First-principles data

With r2SCAN, we obtain for the Mössbauer hyperfine parameters of 121Sb in lanthanum scandium palladium antimonide La2ScPd4Sb3 (P-4m2) a ⟨δ⟩ relative to InSb of 2.02 mm/s.

Calculations on the Mössbauer hyperfine parameters of 121Sb in Gd2K2Sb2Se9 (C2/m) with r²SCAN+rVV10 yield a ⟨δ⟩ relative to InSb of -4.87 mm/s.

Calculations on the Mössbauer hyperfine parameters of 121Sb in Sb2CNH3F14 (P21/m) with r²SCAN+rVV10 yield a ⟨δ⟩ relative to InSb of 9.72 mm/s.

Calculations on the Mössbauer hyperfine parameters of 121Sb in barium magnesium gold antimonide Ba2MgAu3Sb4 (P-4m2) with r²SCAN+rVV10 yield a ⟨δ⟩ relative to InSb of -0.38 mm/s.

Calculations on the Mössbauer hyperfine parameters of 121Sb in SbP2O7 (P21/c) with r2SCAN yield a ⟨δ⟩ relative to InSb of 0.38 mm/s.

With r²SCAN+rVV10, we obtain for the Mössbauer hyperfine parameters of 121Sb in iron antimonide FeSb (Pmma) a ⟨δ⟩ relative to InSb of -2.36 mm/s.

With r2SCAN, we obtain for the Mössbauer hyperfine parameters of 121Sb in Pd4Ba2GeSb3 (P-4m2) a ⟨δ⟩ relative to InSb of 0.73 mm/s.

With r2SCAN, we obtain for the Mössbauer hyperfine parameters of 121Sb in YLaSb2O8 (I-4) a ⟨δ⟩ relative to InSb of 6.55 mm/s.

With r2SCAN, we obtain for the Mössbauer hyperfine parameters of 121Sb in strontium titanium palladium antimonide Sr2TiPd4Sb3 (P-4m2) a ⟨δ⟩ relative to InSb of 1.70 mm/s.

With r²SCAN+rVV10, we obtain for the 121Sb Mössbauer spectrum of Sr2Zn2Sb3 (C2/m) a ⟨δ⟩ relative to InSb of 0.93 mm/s.

With r2SCAN, we obtain for the Mössbauer hyperfine parameters of 121Sb in Na2Sb4O7 (C2/c) a ⟨δ⟩ relative to InSb of -2.27 mm/s.

Calculations on the Mössbauer hyperfine parameters of 121Sb in lanthanum yttrium scandium antimonide La2YScSb4 (P2/m) with r²SCAN+rVV10 yield a ⟨δ⟩ relative to InSb of 1.16 mm/s.

Calculations on the Mössbauer hyperfine parameters of 121Sb in lanthanum rhodium antimonide LaRhSb2 (P4/nmm) with r²SCAN+rVV10 yield a ⟨δ⟩ relative to InSb of 0.16 mm/s.

With r²SCAN+rVV10, we obtain for the Mössbauer hyperfine parameters of 121Sb in bismuth antimonide BiSb2 (P-3m1) a ⟨δ⟩ relative to InSb of -2.62 mm/s.

Calculations on the Mössbauer hyperfine parameters of 121Sb in La8GeSb5 (I-4) with r²SCAN+rVV10 yield a ⟨δ⟩ relative to InSb of 1.26 mm/s.

Calculations on the Mössbauer hyperfine parameters of 121Sb in rubidium lead antimonide Rb2PbSb2 (C2/m) with r²SCAN+rVV10 yield a ⟨δ⟩ relative to InSb of -0.94 mm/s.

Calculations on the 121Sb Mössbauer spectrum of PdCuSb4 (P21/c) with r2SCAN yield a ⟨δ⟩ relative to InSb of -1.61 mm/s.

Calculations on the Mössbauer hyperfine parameters of 121Sb in Sn3Sb2Se (P21/c) with r²SCAN+rVV10 yield a ⟨δ⟩ relative to InSb of -1.09 mm/s.

With r2SCAN, we obtain for the Mössbauer hyperfine parameters of 121Sb in lanthanum platinum copper antimonide La2Pt3CuSb4 (P-4m2) a ⟨δ⟩ relative to InSb of 0.92 mm/s.

With r2SCAN, we obtain for the Mössbauer hyperfine parameters of 121Sb in Mn2Sb3Te (Pm) a ⟨δ⟩ relative to InSb of -1.17 mm/s.

With r²SCAN+rVV10, we obtain for the 121Sb Mössbauer spectrum of LaGaSb2 (C2221) a ⟨δ⟩ relative to InSb of -0.20 mm/s.

Calculations on the 121Sb Mössbauer spectrum of YMgSb2 (P4/nmm) with r²SCAN+rVV10 yield a ⟨δ⟩ relative to InSb of 0.09 mm/s.

With r²SCAN+rVV10, we obtain for the 121Sb Mössbauer spectrum of Ba3Sc2Sb4 (C2/m) a ⟨δ⟩ relative to InSb of 1.01 mm/s.

With r2SCAN, we obtain for the 121Sb Mössbauer spectrum of MoSb2O6 (P-1) a ⟨δ⟩ relative to InSb of -4.79 mm/s.